1. SrMgAgSn2 [I-4m2], +1.5% uniaxial strain along [001]: HSE03 (remark: without LO-TO splitting) highest zone-center phonon frequency 228 cm-1
2. Y$_2$Zn$_2$Te [P-6m2]: HSE06 (remark: without LO-TO splitting) highest zone-center phonon frequency 205 cm-1
3. TaPt$_2$ [I4/mmm]: rev-vdW-DF2 (remark: without LO-TO splitting) highest zone-center phonon frequency 181 cm-1
4. GeTe2 [P21/c]: rVV10 (remark: without LO-TO splitting) highest zone-center phonon frequency 209 cm-1